DFT results

tetragonal Ga2AlBSb4 (P-42m)
functional: LDA
bulk modulus: 66 GPa

Ba2IrZnO6 (Fm-3m)
functional: LDA
remark: not the ground state
net spin moment: 0.19 μ_B/atom

tetragonal Sc2InAlN4 (P4mm), +2.25% biaxial strain in the (001) plane
functional: HSE06
average volume per atom: 11.3 Å^3/atom

rhombohedral Ga4AlN4As (R3m)
functional: HSE12s
mean density of states in a window of roughly ±0.2 eV centred on E_F: 0.092 states/eV per atom